Calculated properties

Ga<sub>4</sub>AlBN<sub>4</sub>BiSb [Cm, #8] | r2SCAN meta-GGA (remark: doubtful: the cell and its end members may not have kept one structure) | energy of mixing ΔE<sub>mix</sub> (reference states: Ga<sub>4</sub>AlBN<sub>4</sub>Sb<sub>2</sub> and Ga<sub>4</sub>AlBN<sub>4</sub>Bi<sub>2</sub>, both in space group Cm): 27.78 meV/atom